DFT results

Task: estimate the r2SCAN result for WMoB (tungsten molybdenum boride) (space group Fmmm) (remark: with spin-orbit coupling).
Answer: energy above competing phases 53 meV/atom

Task: estimate the r2SCAN result for intermetallic Cr8Re (space group I4/mmm) (remark: with spin-orbit coupling).
Answer: energy above competing phases 43 meV/atom

Q: What does r2SCAN give for La4AuTe3 (lanthanum gold telluride) (space group Pm-3m) (remark: with spin-orbit coupling)?
A: The energy above competing phases is 51 meV/atom.

Q: What does r2SCAN give for intermetallic Fe3Ni12Rh (space group P4/mmm)?
A: The energy above competing phases is 7 meV/atom, the cohesive energy is 4.78 eV/atom and the states at Fermi level is 0.70 per eV per atom.